{"compound": "a free-standing (010) film of 6 cation layers cut from polar orthorhombic (Pca21) ZrO2", "system": "polar axis c, 2×1 cell, bare, doped with 1 Al for Zr and 1 interstitial H per 54 Å² cell, dopants in the middle layers", "method": "r2SCAN+rVV10", "remark": "not checked against measurements", "average ECN of Al": 4.9, "mean Al–ligand bond length [Å]": 1.868, "average Bader charge of Al [e]": 2.50, "shortest Al–H distance [Å]": 2.19, "mean per-bond change in bond vector at large distances from the dopants [Å]": 0.13}